First-principles data

Calculations on monoclinic LiAc2WO6 (lithium actinium tungsten oxide) (P2_1/c) with r2SCAN+U yield an average Bader charge of Li of 0.91 e, an average Bader charge of Ac of 2.29 e, an average Bader charge of W of 2.78 e and an average Bader charge of O of -1.38 e.
Calculations on Ca3Al2(SO4)(OH)2F8·2H2O (C2/c) with DFT (r2SCAN) yield an average Bader charge of Ca of 1.70 e, an average Bader charge of Al of 2.63 e, an average Bader charge of H of 0.64 e, an average Bader charge of S of 4.07 e, an average Bader charge of O of -1.41 e and an average Bader charge of F of -0.87 e.
Calculations on orthorhombic intermetallic VCrNiPt (Pmmm) with DFT (r2SCAN) yield an average Bader charge of V of 1.06 e, an average Bader charge of Cr of 0.70 e, an average Bader charge of Ni of -0.34 e and an average Bader charge of Pt of -1.41 e.
Calculations on KHgAlBr4 (Imma) with r2SCAN+rVV10 yield an average Bader charge of K of 0.88 e, an average Bader charge of Hg of -0.01 e, an average Bader charge of Al of 2.36 e and an average Bader charge of Br of -0.81 e.